CCSD(T)//ωB97X-D3(BJ) predicts that the gas-phase dissociative ionization e⁻ + MoSF → MoF⁺ + S + 2 e⁻ (remark: not checked against measurements; some of this molecule's thresholds have a large triples correction) has a thermochemical reaction threshold ΔE(0 K) of 12.68 eV.

r2SCAN+rVV10//rev-vdW-DF2 gives the reaction Ti(N(CH3)2)4* → Ti(N(CH3)2)3* + N(CH3)2* on Al-terminated γ-TiAl(110) (remark: this method puts whole depositions too far uphill; the slab's lower magnetic state isn't used) a ΔrE for separately adsorbed species of -1.34 eV.

ωB97M-V//ωB97X-D3(BJ) predicts that the gas-phase dissociation Hf(NEtMe)⁺ → Hf + NEtMe⁺ (rearranged) (remark: not checked against measurements; an atom's spin-orbit lowering may be too small) has a dissociation energy at 0 K of 3.20 eV.

rev-vdW-DF2 predicts that the surface reaction CH3C(CH2)CHC(CH3)CH2O* + O* ⟶ CH3C(CH)CHC(CH3)CH2O* + OH* on the Ru(10-11) slab (remark: not checked against measurements) has a ΔrE for separately adsorbed species of 0.05 eV.

r2SCAN on HSE06 geometries gives a zinc vacancy defect paired with a magnesium atom occupying a zinc lattice site (Vac_Zn–Mg_Zn) in wurtzite zinc monoxide (No. 186) (charge +1, spin 3/2, about Cs symmetry, nucleus: Zn with 4 O at 1.94 to 2.01 Å, 2.01 Å from the atom with the most spin, mean of 2 alike) (remark: the isotropic part lacks core polarization) a ⁶⁷Zn Fermi contact parameter a of -7.43 MHz and a ⁶⁷Zn anisotropic hyperfine constant b (A∥ = a + 2b) of 0.93 MHz.

HSE06-D3(BJ)//r2SCAN+rVV10 gives the etch step (*O)3SiF + PF5(g) → (*O)2SiF2 + *OPF4 (PF5 breaking the Si-O back bond) on (101)-oriented α-cristobalite SiO2 with 4.9 single surface silanol groups per square nanometer (1.63 nm² slab model) (remark: r2SCAN+rVV10 missed its lab check on barriers) an energy barrier from the adsorbed reactants to the transition state of 1.23 eV, an energy of the transition state with respect to the infinitely separated reactants of 0.95 eV, a reverse barrier of 0.38 eV and an Ea,overall (largest value of later-state energy minus earlier-state energy) of 1.23 eV.

harmonic transition-state theory on rev-vdW-DF2 predicts that the surface reaction Al(CH3)BrCl_ads → Al(CH3)Br_ads + Cl_ads on Al3Sc(111), Al/Sc termination (remark: this method missed its lab check on barriers) has a log10 of the rate constant of the forward reaction in s⁻¹ at 200 °C of 10.9, a log10 of the rate constant of the forward reaction in s⁻¹ at 300 °C of 11.2, a log10 of the rate constant of the forward reaction in s⁻¹ at 400 °C of 11.3, a log10 of the reverse reaction rate per site in s⁻¹ at unit coverages and 300 °C of 9.9 and a log10 of the fraction of gas-phase collisions with the surface that lead to reaction at 300 °C of 0.0.

PBEsol at r2SCAN's lattice predicts that substitutional carbon paired with substitutional bismuth (C_Si–Bi_Si) in c-elemental silicon (charge state -1, Cs symmetry, close to C3v) has a C–Si separation averaged over 3 neighbours of the defect's carbon atom (64-site supercell, single-k-point sampling) of 1.907 Å.